Simulation summary

With PET-OMat-S (machine-learned potential), we obtain for rhombohedral PtNiF<sub>2</sub> [R-3m, no. 166] a B<sub>0</sub> of 34 GPa. Calculations on hexagonal Al<sub>2</sub>PAs [P-6m2, no. 187] with r2SCAN meta-GGA yield a B<sub>0</sub> of 103 GPa. Calculations on monoclinic MnSnSe<sub>4</sub> [C2/m, no. 12] with rVV10 yield a B<sub>0</sub> of 39 GPa. Calculations on monoclinic Pd<sub>3</sub>Cu<sub>7</sub> [C2/m, no. 12] with MACE-MPA-0 (machine-learned potential) yield a B<sub>0</sub> of 142 GPa.